First-principles data

(001)-oriented LaCrOS2 surface (#62)
functional: HSE06, as a correction to r2SCAN+rVV10
IP (HSE06): 5.03 eV
EA (HSE06, most stable surface): 2.96 eV

KCdAs (#129)
functional: DD-RSH-CAM with spin-orbit coupling
theoretical DD-RSH-CAM minimum direct gap minus fundamental gap: 0.02 eV

(11-3)-oriented Ca2LaRuO6 surface (#7)
functional: r2SCAN meta-GGA
surface energy: 1.21 J m-2

trirutile zinc antimonate
functional: r2SCAN+rVV10
magnetic moment per atom: 0.00 μB per atom

Dy2ThRu (Pnma)
functional: r2SCAN meta-GGA
bulk elastic modulus: 62 GPa

RuBe8Sn3Si4P16 (#82)
functional: r2SCAN meta-GGA
magnetic moment per atom: 0.00 μB per atom

ZnGa2SiAs4 (#121)
functional: HSE06 hybrid DFT
V/N: 22.3 Å^3/atom

Y16VMo15O48 (#2)
functional: r2SCAN+U
maximum on-site magnetic moment: 1.67 μB
magnetization: 0.01 T
lowest energy among non-FM spin configurations, referenced to FM: -54 meV per magnetic atom

AgIn2SbTe2 (#119)
functional: r2SCAN meta-GGA
theoretical band gap: 0.09 eV

PtIn (C2/m), (20-1) surface
functional: r2SCAN meta-GGA
workfunction: 4.43 eV

(11-20)-oriented Sc2Ga surface (#194)
functional: r2SCAN meta-GGA
surface energy: 1.31 J m-2

Sn4TeS3 (#6)
functional: G0W0 with spin-orbit coupling
theoretical band gap: 0.89 eV

Mg3Al4Mo(HPO4)4(PO4)4·8H2O (#1)
functional: PBE0
theoretical band gap: 2.37 eV

(104)-oriented Sc4NiRh3 surface (#123)
functional: the study of adsorption in HSE06+D4 (starting from r2SCAN's structures)
E_ads(O) from HSE06+D4: -2.44 eV
E_ads(N) from HSE06+D4: -2.44 eV
E_ads(N) − E_ads(O) (HSE06+D4): 0.00 eV

MgHgCd2S4 (#31)
functional: r2SCAN+rVV10
modulus of rigidity: 16 GPa
modulus of elasticity: 45 GPa

Ga2SnTe (#122)
functional: r2SCAN meta-GGA
elongation of the equilibrium morphology: 1.04
Wulff shape flatness: 1
fraction of the Wulff shape covered by the predominant {hkl} family: 38.2 %
weighted surface energy γ̄ (Wulff shape): 0.52 J m-2
equilibrium morphology sphericity: 0.96

MnCo2Al4 (#166)
functional: r2SCAN, for its lowest face
surface energy γ: 1.92 J m-2
work function Φ: 4.10 eV

SrHfO3 (Pnma)
functional: r2SCAN meta-GGA
elongation of the equilibrium morphology: 1.01
Wulff shape flatness: 1.01
fraction of the Wulff shape covered by the predominant {hkl} family: 38 %
weighted surface energy γ̄ (Wulff shape): 1.39 J m-2
formation energy ΔEf for a 5 nm crystallite: -3.500 eV per atom
equilibrium morphology sphericity: 0.94

Ag2InTe3 (#12)
functional: HSE06 hybrid DFT
theoretical band gap: 0.00 eV

Ag2SnTe2S (#36), Ag_i
functional: the study of a defect (r2SCAN+rVV10, against HSE06's band edges)
ΔEf of the defect at midgap under optimal growth conditions for its formation: 0.33 eV
interstitial formation energy at mid-gap (elemental reference): 0.21 eV

(104)-oriented Ta4BeB3 surface (#25)
functional: r2SCAN meta-GGA
surface energy: 3.78 J m-2

GaGeO2 (#166)
functional: r2SCAN meta-GGA
theoretical band gap: 0.00 eV

Cu16Cd7PtO32 (I-4)
functional: r2SCAN+U
formation energy from the elements: -0.79 eV per atom

Cu2MoO5 (#12)
functional: r2SCAN meta-GGA
maximum on-site magnetic moment: 0.63 μB
magnetization: 0.00 T
lowest energy among non-FM spin configurations, referenced to FM: -13 meV per magnetic atom